Simulation summary

Q: What does B3LYP-D4/C-PCM give for the first transition state in the aqueous cleavage of the Si-O bond of Si(OH)3-OSi(OH)3 (a cluster model of SiO2) by H3PO4 (no further explicit waters, etchant at 1 mol/L, associative path; at this point: Si-O forms and H transfer)?
A: The silicon–oxygen separation along the bond to the leaving group is 1.780 angstrom, the magnitude of the unstable-mode frequency is 332 cm^-1, the forming Si–O bond distance is 1.846 angstrom and the attack angle relative to the bond to the leaving group is 86 degrees.

Task: estimate the B3LYP-D4/C-PCM result for the 2nd intermediate of water cleaving the Si–O bond of Si(OH)F2–OSiH3 (cluster model, SiO2) in aqueous solution (1 further explicit water, in pure water, associative path; at this point: adduct).
Answer: silicon–oxygen separation along the bond to the leaving group 1.728 angstrom

Task: estimate the B3LYP-D4/C-PCM result for the second TS in the aqueous Si-O bond-breaking reaction between HF and the Si(OH)3-OSi(OH)2F cluster model of SiO2 (3 further explicit waters, etchant at 1 mol/L, associative path; at this point: H transfer).
Answer: silicon–oxygen separation along the bond to the leaving group 1.914 angstrom and magnitude of the unstable-mode frequency 328 cm^-1

Task: estimate the B3LYP-D4/C-PCM result for the second TS in the aqueous Si-O bond-breaking reaction between HF and the Si(OH)2F-OSiH3 cluster model of SiO2 (1 further explicit water, etchant at 1 mol/L, associative path; at this point: 2 H transfers).
Answer: silicon–oxygen separation along the bond to the leaving group 1.742 angstrom and magnitude of the unstable-mode frequency 172 cm^-1

Task: estimate the B3LYP-D4/C-PCM result for the second transition state in the aqueous cleavage of the Si-O bond of Si(OH)F2-OSi(OH)3 (a cluster model of SiO2) by HO2⁻ (keeping its O-O bond) (3 further explicit waters, etchant at 1 mol/L, associative path; at this point: Si-O forms).
Answer: silicon–oxygen separation along the bond to the leaving group 1.726 angstrom, magnitude of the unstable-mode frequency 71 cm^-1, forming Si–O bond distance 2.254 angstrom and attack angle relative to the bond to the leaving group 85 degrees

Q: What does B3LYP-D4/C-PCM give for the first transition state in the aqueous cleavage of the Si-O bond of Si-OH at a bridgehead of the cage Si(OSiH2O)3SiH (a cluster model of SiO2) by acid hydrolysis with H3O⁺ (3 further explicit waters, etchant at 1 mol/L, associative path; at this point: Si-O forms and H transfer)?
A: The silicon–oxygen separation along the bond to the leaving group is 1.683 angstrom, the magnitude of the unstable-mode frequency is 432 cm^-1, the forming Si–O bond distance is 2.015 angstrom and the attack angle relative to the bond to the leaving group is 85 degrees.

Task: estimate the B3LYP-D4/C-PCM result for the second transition state in the aqueous cleavage of the Si-O bond of Si(OSiH3)F2-OSiH3 (a cluster model of SiO2) by acid hydrolysis with H3O⁺ (1 further explicit water, etchant at 1 mol/L, associative path; at this point: H transfer).
Answer: silicon–oxygen separation along the bond to the leaving group 1.790 angstrom and magnitude of the unstable-mode frequency 343 cm^-1

Q: What does B3LYP-D4/C-PCM give for the third transition state in the aqueous cleavage of the Si-O bond of Si(OSiH3)(OH)F-OSiH3 (a cluster model of SiO2) by F⁻ with NH4⁺ (3 further explicit waters, etchant at 1 mol/L, its parts already together, associative path; at this point: Si-O breaks)?
A: The silicon–oxygen separation along the bond to the leaving group is 2.266 angstrom and the magnitude of the unstable-mode frequency is 149 cm^-1.

Q: What does B3LYP-D4/C-PCM give for the second transition state in the aqueous cleavage of the Si-O bond of Si(OSiH3)(OH)F-OSiH3 (a cluster model of SiO2) by HF2⁻ with NH4⁺ (3 further explicit waters, etchant at 1 mol/L, its parts already together, associative path; at this point: H transfer) (remark: the vibrations don't confirm a saddle)?
A: The silicon–oxygen separation along the bond to the leaving group is 1.836 angstrom and the magnitude of the unstable-mode frequency is 7 cm^-1.

Task: estimate the ωB97X-D3(BJ) result for the product adduct of SiCl(OCH3)2(CH2CH2CH3) and Si(OCH3)(OSiH3)3 resulting from the gas-phase reaction between Si(OCH3)3(CH2CH2CH3) and SiCl(OSiH3)3 (singlet; second reactant: a molecular model of a chloride; surface modeled: silica).
Answer: Si–O distance (bond formed in the reaction) 1.63 angstrom and MBO(Si–O) for the bond formed during the reaction 1.19

Task: estimate the ωB97X-D3(BJ) result for the gas-phase ligand exchange Si(CH3)3(OCH3) + Al(CH3)3 → Si(CH3)4 + Al(CH3O)(CH3)2.
Answer: r(Si–O) of the reacting bond in the first reactant 1.66 angstrom, Si–O Mayer bond order in the first reactant (reacting bond) 1.12, Hirshfeld partial charge on the Si atom of the first reactant 0.43 e, second reactant's reacting Al–C bond length 1.96 angstrom, Mayer bond order in reactant 2 of the Al–C bond involved in the reaction 1.05 and Hirshfeld charge on Al in the second reactant 0.59 e

Q: What does B3LYP-D4/C-PCM give for the transition state in the aqueous cleavage of the Si-O bond of SiH2(GeH3)-OH (a cluster model of SiGe) by H3PO4 (3 further explicit waters, etchant at 1 mol/L, direct path with no adduct; at this point: Si-O forms, Si-O breaks and 3 H transfers)?
A: The silicon–oxygen separation along the bond to the leaving group is 1.708 angstrom, the magnitude of the unstable-mode frequency is 323 cm^-1, the forming Si–O bond distance is 2.827 angstrom and the attack angle relative to the bond to the leaving group is 164 degrees.

Task: estimate the B3LYP-D4/C-PCM result for the first transition state in the aqueous acid hydrolysis of the Si-O bond of Si(OSiH3)F2-OSiH3 (a cluster model of SiO2) with H3O⁺ (4 further explicit waters, etchant at 1 mol/L, associative path; at this point: Si-O forms).
Answer: silicon–oxygen separation along the bond to the leaving group 1.632 angstrom, magnitude of the unstable-mode frequency 166 cm^-1, forming Si–O bond distance 2.275 angstrom and attack angle relative to the bond to the leaving group 81 degrees

Q: What does B3LYP-D4/C-PCM give for the intermediate in the aqueous cleavage of the Si-O bond of Si(C6H5)(OH)2-OSiH3 (a cluster model of a low-k film or a silane's monolayer) by acid hydrolysis with H3O⁺ (3 further explicit waters, etchant at 1 mol/L, associative path; at this point: adduct)?
A: The silicon–oxygen separation along the bond to the leaving group is 1.869 angstrom.

Q: What does B3LYP-D4/C-PCM give for the first transition state in the aqueous cleavage of the Si-O bond of Si(CH3)(OH)2-OSi(OH)3 (a cluster model of a low-k organosilicate) by HO2⁻ (keeping its O-O bond) (3 further explicit waters, etchant at 1 mol/L, associative path; at this point: Si-O forms)?
A: The silicon–oxygen separation along the bond to the leaving group is 1.646 angstrom, the magnitude of the unstable-mode frequency is 123 cm^-1, the forming Si–O bond distance is 2.319 angstrom and the attack angle relative to the bond to the leaving group is 78 degrees.

Q: What does B3LYP-D4/C-PCM give for the second transition state in the aqueous cleavage of the Si-O bond of Si-OH at a bridgehead of the cage Si(OSiH2O)3SiH (a cluster model of SiO2) by water (helped by H3PO4) (3 further explicit waters, etchant at 1 mol/L, associative path; at this point: Si-O breaks and 2 H transfers)?
A: The silicon–oxygen separation along the bond to the leaving group is 1.802 angstrom and the magnitude of the unstable-mode frequency is 427 cm^-1.

Q: What does B3LYP-D4/C-PCM give for the fourth transition state in the aqueous cleavage of the Si-O bond of Si(CH2CH2CF3)(OH)2-OSiH3 (a cluster model of a low-k film or a silane's monolayer) by HF with H3O⁺ (3 further explicit waters, etchant at 1 mol/L, its parts already together, associative path; at this point: Si-O breaks)?
A: The silicon–oxygen separation along the bond to the leaving group is 2.214 angstrom and the magnitude of the unstable-mode frequency is 72 cm^-1.

Q: What does B3LYP-D4/C-PCM give for the aqueous-phase TS2 for Si-O bond dissociation of the organosilicate low-k dielectric cluster Si(CH3)(OH)2-OSiH3 by HF2⁻ (1 further explicit water, etchant at 1 mol/L, associative path; at this point: Si-O breaks and H transfer)?
A: The silicon–oxygen separation along the bond to the leaving group is 2.185 angstrom and the magnitude of the unstable-mode frequency is 87 cm^-1.

Q: What does ωB97X-D3(BJ) give for the SiI(OCH3)3 + HI → SiI2(OCH3)2 + CH3OH TS (protolysis, gas phase) (singlet PES)?
A: The length of the breaking Si–O bond is 1.82 angstrom, the Si–O Mayer BO (bond being broken) is 0.75, the length of the breaking H–I bond is 2.24 angstrom, the H–I Mayer BO (bond being broken) is 0.22, the forming Si–I bond length is 2.85 angstrom and the Si–I Mayer bond order (forming bond) is 0.59.

Q: What does B3LYP-D4/C-PCM give for the second transition state in the aqueous cleavage of the Si-O bond of Si(OH)F2-OSiH3 (a cluster model of SiO2) by HF (1 further explicit water, etchant at 1 mol/L, associative path; at this point: H transfer)?
A: The silicon–oxygen separation along the bond to the leaving group is 1.647 angstrom and the magnitude of the unstable-mode frequency is 78 cm^-1.

Task: estimate the B3LYP-D4/C-PCM result for the first transition state in the aqueous cleavage of the Si-O bond of SiF3-OSi(OH)3 (a cluster model of SiO2) by water (2 further explicit waters, in pure water, associative path; at this point: Si-O forms).
Answer: silicon–oxygen separation along the bond to the leaving group 1.593 angstrom, magnitude of the unstable-mode frequency 153 cm^-1, forming Si–O bond distance 2.195 angstrom and attack angle relative to the bond to the leaving group 85 degrees

Task: estimate the B3LYP-D4/C-PCM result for the first transition state in the aqueous cleavage of the Si-O bond of Si(CH3)F2-OSiH3 (a cluster model of a low-k organosilicate) by water (3 further explicit waters, in pure water, associative path; at this point: Si-O forms).
Answer: silicon–oxygen separation along the bond to the leaving group 1.630 angstrom, magnitude of the unstable-mode frequency 133 cm^-1, forming Si–O bond distance 2.322 angstrom and attack angle relative to the bond to the leaving group 83 degrees

Q: What does B3LYP-D4/C-PCM give for the first transition state in the aqueous cleavage of the Si-O bond of Si(OH)2-O in the ring Si(OH)2O(SiH2O)2 (a cluster model of strained SiO2) by F⁻ with NH4⁺ (3 further explicit waters, etchant at 1 mol/L, its parts already together, associative path; at this point: Si-F forms)?
A: The silicon–oxygen separation along the bond to the leaving group is 1.673 angstrom, the magnitude of the unstable-mode frequency is 154 cm^-1, the forming Si–F bond distance is 2.235 angstrom and the attack angle relative to the bond to the leaving group is 177 degrees.

Task: estimate the B3LYP-D4/C-PCM result for the first intermediate along the pathway for aqueous Si–O cleavage by H3PO4 in SiO2 modeled as the Si(OH)2F-OSi(OH)3 cluster (1 further explicit water, etchant at 1 mol/L, associative path; at this point: adduct).
Answer: silicon–oxygen separation along the bond to the leaving group 1.661 angstrom